Calculated properties

When gaseous GeH2FCl (name: chlorofluorogermane) is calculated with G0W0@ωB97X-D3(BJ)//ωB97X-D3(BJ) (remark: not checked against measurements), the binding energy of occupied level 9 (counted from the highest, with levels of like energy grouped) is 25.4 eV and the binding energy of occupied level 10 (counted from the highest, with levels of like energy grouped) is 36.3 eV.